Simulation summary

## BaAlSi (P-6m2), (11-20) surface, 8.6 Å film
r2SCAN results
surface energy: 0.88 J m-2

## GeC (R-3m), (11-20) surface, 16.3 Å film
PBEsol results
remark: doubtful: it includes the strain energy of another functional's geometry
surface energy: 1.52 J m-2

## GaMo4Se8(001) surface (No. 216), film thickness 15.2 Å
SevenNet-l3i5 (machine-learned potential) results
surface energy: 0.24 J m-2

## BaMg2Tl (Fm-3m), (110) surface, 10.8 Å film
r2SCAN results
remark: doubtful: it includes the strain energy of another functional's geometry
surface energy: 0.24 J m-2